{"compound": "α-quartz SiO2", "system": "(Hf_Si–Zr_Si) defect complex, charge -1, spin 1/2, about C1 symmetry, nucleus: O with 1 Si at 1.58 Å and 1 Hf at 1.95 Å, 3.7 Å from the atom with the most spin", "method": "PBEsol on HSE06 geometries", "remark": "a lower, rearranged state exists", "a_iso(¹⁷O) [MHz]": -27.5, "anisotropic ¹⁷O hyperfine coupling constant b (A∥ = a + 2b) [MHz]": -2.56, "¹⁷O CQ [MHz]": -2.83, "Voronoi spin population of the atom [electrons]": 0.061}
{"compound": "MgO", "space_group": "Fm-3m", "system": "N on O's site next to interstitial H, charge +1, Cs but nearly C3v symmetry, local vibrational mode: the highest of 3, mainly a stretch of N-H", "method": "PBEsol at r2SCAN's lattice", "ω_harm [cm⁻¹]": 3183}
{"compound": "amorphous InGaO_x (In/Ga = 1/2)", "system": "O atom (bonded to 1 In and 2 Ga at 1.82 to 2.10 Å), defect-free, melt-quenched sample 7", "method": "LAK on r2SCAN geometries", "remark": "such values missed their lab check; a learned potential made the glass", "¹⁷O quadrupolar coupling constant C_Q [MHz]": 6.72}
{"compound": "amorphous indium gallium zinc oxide with an atomic ratio of In:Ga:Zn = 2:3:1", "system": "O atom (bonded to 2 In and 2 Ga; 3.42 Å from the defect) at an O vacancy with one H 5.5 Å away (charge +1; as H on metal; the missing O was bonded to 1 In and 2 Ga; the metals nearest to the vacant site are Ga at 1.8 Å, Ga at 2.1 Å, In at 2.3 Å, Ga at 2.8 Å and Ga at 3.3 Å)", "method": "DFT-r2SCAN", "remark": "such values missed their lab check; a learned potential made the glass", "¹⁷O quadrupolar coupling constant C_Q [MHz]": -1.48, "asymmetry parameter η of the electric field gradient tensor": 0.06}
{"compound": "hexagonal La2O3", "system": "(Zr_La–O_i) defect complex, charge -1, atom: O with 1 Zr at 2.05 Å and 3 La at 2.49 to 2.57 Å, 2.0 Å from the defect", "method": "HSE06 ΔSCF on r2SCAN geometries", "remark": "such values missed their lab check", "O 1s core-level shift relative to the same site in the perfect crystal [eV]": 0.37, "O 1s BE shift referenced to the mean over O sites in the pristine host [eV]": 0.50}
{"compound": "β-Si3N4(0001) with NH2 and NH coverages of 6.0 and 6.0 nm⁻²", "system": "gain peak (mostly the wag of NH2 bonded to two Si) in the infrared difference spectrum (after less before, reacting groups only, field normal to the surface, 20 cm-1 line width) of the step N-H* + MoCl5 → N-MoCl4* + HCl, A_cell = 1.5 nm²", "method": "r2SCAN+rVV10", "remark": "such values missed their lab check in r2SCAN+rVV10; other bonds also changed, which the equation doesn't show; the product may have lower forms", "harmonic vibrational wavenumber ν̃ [cm⁻¹]": 1255}
{"compound": "the reaction Mo(PF3)* → Mo* + PF3* on Si-terminated Mo5Si3(110)", "method": "RPBE//rev-vdW-DF2", "remark": "this method puts whole depositions too far uphill; a ligand is bound by another atom than usual", "ΔrE for separately adsorbed species [eV]": 0.23}
{"compound": "cleavage of AlHI2* into AlI2* + H* on a D0₂₃ ZrAl3(110) slab terminated by Al", "method": "RPBE//rev-vdW-DF2", "forward barrier Ea,fwd, referenced to the adsorbed reactant [eV]": 0.30, "transition-state level on the energy profile, with the gas-phase reactant as zero [eV]": -1.47}
{"compound": "bare Si(100) p(2×2) surface with tilted dimers", "system": "C atom (bonded to 3 H and Si; one of 3 alike) of intact adsorbed SiMe3(OH), adsorption density 0.85 nm⁻²", "method": "PBEsol ΔSCF on r2SCAN+rVV10 geometries", "remark": "not checked against measurements; at best metastable, as a reacted form is lower", "core-level C 1s binding-energy shift (relative to C bonded to 3 H and Si in gaseous SiMe3(OH)) [eV]": -0.16}
{"compound": "layered hexagonal Zn0.67Mg0.33O, held flat, with Ce substituted on 4.17% of cation sites and 4.17% of cation sites left vacant for charge compensation", "system": "fully relaxed, single Zn28Mg16Ce2O48 SQS", "method": "HSE06 on r2SCAN+rVV10 geometries", "remark": "this method missed its lab check", "calculated bandgap (counting any defect levels) [eV]": 3.14}
{"compound": "decomposition of adsorbed CH2CH to adsorbed CH2 and adsorbed CH on Al/Ru-terminated RuAl(110)", "method": "RPBE//rev-vdW-DF2", "forward barrier Ea,fwd, referenced to the adsorbed reactant [eV]": 1.19}
{"compound": "the gas-phase protolysis SiH3N(CH3)2 + CH3CH2OH → SiH3OCH2CH3 + HN(CH3)2", "method": "ωB97M-V//ωB97X-D3(BJ)", "Eckart κ(T) for the highest transition state at T = 100 °C": 2.5, "Eckart κ(T) for the highest transition state at T = 200 °C": 1.7, "Eckart κ(T) for the highest transition state at T = 300 °C": 1.5, "Eckart κ(T) for the highest transition state at T = 400 °C": 1.3}
{"compound": "bare TiN(100)", "system": "surface Ti atom (bonded to 5 N, and to Br of the adsorbate; 0.1 Å below the adsorbate-free surface's top heavy atom; one of 3 alike) beside reacted SiBr4 (split into Br3Si (on Ti) and Br (on Ti)), coverage 0.86 per nm²", "method": "PBEsol ΔSCF on r2SCAN+rVV10 geometries", "remark": "its lab check passed, but had no case like this; other products may be lower", "binding energy offset of the titanium 2p3/2 photoemission peak from the substrate's own peak [eV]": 0.19}
{"compound": "amorphous InGaO_x (In/Ga = 1/1)", "system": "nearest metal to an H on metal at interstitial H (charge -1)", "method": "HSE06 ΔSCF on r2SCAN geometries", "remark": "not checked against measurements; a learned potential made the glass; without the cell's charged background, about 0.2 eV higher per unit of positive charge; some sites include a lasting rearrangement of the glass; most sites probably have a lower form", "In 3d XPS binding-energy shift from the element's average in the defect-free film (lowest of 12 sites occupied by In) [eV]": -0.84, "In 3d chemical shift with respect to the average In 3d binding energy in the defect-free film, highest of 12 sites where that atom is indium [eV]": 0.34, "ΔEB(In 3d) averaged over the 4 sites with a first coordination shell of 4 O and 1 H, measured from the mean In value in the film without defects [eV]": -0.12, "ΔEB(In 3d) averaged over the 6 sites with a first coordination shell of 5 O and 1 H, measured from the mean In value in the film without defects [eV]": -0.50}
{"compound": "near-interfacial V_O in an amorphous La2O3/HfO2 bilayer, both layers amorphous", "system": "a-HfO2 side, 5.4 Å from interface 1, site with 3 Hf nearest neighbors, Fermi level at the valence band maximum of a-La2O3, O2 molecule reference", "method": "DFT-HSE06", "remark": "one site in one model; the carrier is trapped on other atoms nearby; not checked against measurements", "ΔHf (q = -1) [eV]": 10.42}
{"compound": "unsupported (011) nanosheet comprising 8 cationic layers of orthorhombic Pca21-Hf0.5Zr0.5O2", "system": "polar axis along c, alternating Hf/Zr layers, 1 OH⁻ added to the positive face and 1 H⁺ to the negative face per 1×2 cell (75 Å²)", "method": "r2SCAN+rVV10", "remark": "not checked against measurements", "interlayer relaxation between cation layers 5 and 6 relative to the bulk (numbered from the positive polar surface) [%]": -4.8, "interlayer relaxation between cation layers 6 and 7 relative to the bulk (numbered from the positive polar surface) [%]": 8.3}